We ran PBEsol on HSE06 geometries on N on O's site next to Ti on Hf's site in monoclinic HfO2 (P21/c) (charge 0, spin 1/2, on the O site with 3 Hf at a mean 2.08 Å, about C1 symmetry, nucleus: Ti with 6 O at 1.87 to 2.29 Å and 1 N at 1.95 Å, part of the defect, 1.95 Å from the atom with the most spin) (remark: not checked against measurements; this charge is never the stable one) and found that its CQ(⁴⁷Ti) is -29.6 MHz. We ran r2SCAN on an O atom (bonded to 3 In and 1 Ga at 1.89 to 2.37 Å) in a-In-Ga-O (cation ratio In:Ga = 3:1) (undefected host, quenched structure no. 7) (remark: such values missed their lab check; a learned potential made the glass) and found that its NQCC C_Q for ¹⁷O is 4.08 MHz and its quadrupolar asymmetry is 0.54. We ran r2SCAN on Cu on Al's site in Ru2Al3 (I4/mmm) (the lowest of the inequivalent sites) (remark: not checked against measurements) and found that its defect formation energy of dissolved Cu, chemical potentials fixed by bulk Cu and bulk Al is 1.84 eV. When Mo on N's site in free-standing monolayer h-BN is calculated with rev-vdW-DF2 (remark: the conduction band edge is a weakly bound state; such values missed their lab check), the donor level (1+/0) below Ec is 4.17 eV and the acceptor level (0/1−) below Ec is 1.02 eV. When substitutional Pb on the Zr site in monoclinic zirconia (total magnetization (μB): 0 for q = 0, 1 for q = -1) is calculated with r2SCAN (remark: one charge is never the lowest (negative U); the host also self-traps holes; such values missed their lab check), the emission bandwidth at 0 K for hole capture by a center of charge -1 is 0.55 eV. When a Cl atom (bonded to Ga, and to Ni of the surface) of intact adsorbed GaCl3 on bare, unpassivated NiSi(010) (space group No. 62, Pnma setting, b shortest) (θ = 0.89 nm⁻²) is calculated with r2SCAN+rVV10 (remark: the thin slab distorts; the surface is metastable, as it has a lower form; partly dissociated, with a bond stretched by over 18%; at best metastable, as a reacted form is lower), the length of the Cl–Ga bond is 2.30 Å, the length of the Cl-Ni bond to the substrate is 2.34 Å and the height z (z = 0 at the top heavy atom of the adsorbate-free surface) is 2.3 Å. We ran RPBE//rev-vdW-DF2 on the reaction Hf(MeCp)* → Hf(cyclo[C(CH2)CHCHCHCH])* + H* on Si-terminated HfSi(210) (axes b < c < a) (remark: this method puts whole depositions too far uphill) and found that its reaction energy relative to isolated adsorbed species, without coadsorbate interactions is 0.21 eV. When a Ga vacancy with added 3 H near the interface of SiO2 on the polar faces of GaN (3.3 Å inside GaN from interface 1, SiO₂/GaN on the (0001) Ga face) is calculated with HSE06 (remark: one site in one model; a broken-symmetry spin state; not checked against measurements), the total energy gain from adding 3 free H atoms, charge state +1 throughout is 13.88 eV. We ran r2SCAN on a near-interface O vacancy complexed with 2 F atoms at HfO₂/Ge(001) (located 0.4 Å into the amorphous HfO₂ film from interface 1, the upper (001) germanium surface) (remark: one site in one model; includes a wider rearrangement of the stack; not checked against measurements) and found that its ΔE_rxn for passivation (ref. molecular F₂, EF at Ge midgap, neg. = exothermic) is -8.74 eV and its passivation reaction energy (negative if exothermic) from 2 HF, releasing H2 (Fermi level at mid-gap of Ge) is -3.10 eV. When Mo-site W at the commensurate tetragonal MoSi₂(110)/TiN(111) heterointerface, Ti-terminated on the TiN side (1 solute per 0.71 nm², 4:9 surface unit cell match, twist angle 0.1°, TiN strain 0.9% and 0.6%) is calculated with r2SCAN (remark: this method missed its lab check; an idealized interface, with no sites tried inside the TiN; the conductor would break within itself first), the change in ideal work of separation per segregant atom, Rice-Wang thermodynamic model, segregant on the TiN fracture surface (negative if embrittling) is 4.15 eV and the change in interfacial work of separation ΔW_sep per area, solute on the TiN side after fracture is 0.94 J m⁻². When substitutional Si on the Ti site in RuTi (No. 221) is calculated with optB86b-vdW on r2SCAN geometries (remark: not checked against measurements), the defect formation energy of dissolved Si, chemical potentials fixed by bulk Si and bulk Ti is -0.17 eV. We ran ωB97M-V/SMD//B3LYP-D4 on the aqueous cleavage of the Si-Si bond of SiF-Si across the dimer of a nine-atom cage cut from Si(100) and capped with H (a cluster model of silicon) by water (associative route in pure H₂O, 3 explicit waters in addition to the reactants) (remark: this method missed its lab check) and found that its contribution of the gas-phase electronic energy to Δ‡G at T = 25 °C is 56.1 kJ/mol, its solvation contribution to the Gibbs free energy of activation (implicit solvent, 25 °C) is -30.3 kJ/mol, its ΔZPE term of the free-energy barrier ΔG‡ at 25 °C is 2.5 kJ/mol, its thermal enthalpy part of the Gibbs energy barrier at 25 °C is -1.6 kJ/mol and its entropy term (-TΔS) of the free energy barrier at 25 °C is 50.0 kJ/mol.